First-principles data

LDA gives CsCeO2 [P4/mmm] (-1% uniaxial strain along [001]) (remark: doubtful) a density of states within about 0.2 eV of the Fermi level of 1.215 states/eV per atom and a spin polarisation near the Fermi level of 55.99 %. LAK predicts that MoWN [I4₁md, No. 109] ([110] axis strained uniaxially by +1%) has a density of states within about 0.2 eV of the Fermi level of 0.552 states/eV per atom. rev-vdW-DF2 gives TaSi₂C₃ [P3m1, No. 156] a density of states within about 0.2 eV of the Fermi level of 0.330 states/eV per atom. LDA predicts that Co₂Hf [Fd3̄m, No. 227] (at a pressure of 6 GPa) has a density of states within about 0.2 eV of the Fermi level of 1.216 states/eV per atom.